Simulation summary

Calculations on YPt in Pm-3m with r²SCAN yield a magnetic moment per atom of 0.00 Bohr magnetons per atom.
With GGA-PBE, we obtain for tetragonal Br2Fe2O5Sr3 in I4/mmm, No. 139 a magnetic moment per atom of 0.00 Bohr magnetons per atom.
With GGA-PBE, we obtain for Ca2LaBiO6 in P21 a magnetic moment per atom of 0.00 Bohr magnetons per atom.
With r²SCAN, we obtain for hexagonal AsCuMg in P63mc, No. 186 a magnetic moment per atom of 0.00 Bohr magnetons per atom.